crystal; case; method; remark; result
amorphous InGaZnO4; "In atom (bonded to 7 O; to 6 O without the defect; 3.73 Å from the defect) at an O vacancy holding two H (charge 0; as two H on metals; the missing O was bonded to 1 In and 2 Ga; nearest metals Ga at 2.0 Å, Ga at 2.0 Å, In at 2.4 Å, Zn at 2.9 Å and Zn at 3.0 Å)"; r²SCAN; "such values missed their lab check, which had only other elements; a learned potential made the glass"; "C_Q (e²qQ/h) of ¹¹⁵In 90 MHz; η_Q 0.84"
a-InGaZnO (In:Ga:Zn = 3:1:2); "In atom (bonded to 5 O; 2.66 Å from the defect) at interstitial H (charge -1; as a hydroxyl; nearest metals Ga at 2.4 Å, In at 2.6 Å, In at 2.7 Å, Zn at 3.3 Å and In at 3.6 Å)"; LAK on r2SCAN geometries; "such values missed their lab check, which had only other elements; a learned potential made the glass; it may ionize in a larger cell; metals trap two of the electrons, and in HSE06 such forms are almost never as stable as charge +1"; C_Q (e²qQ/h) of ¹¹⁵In 96 MHz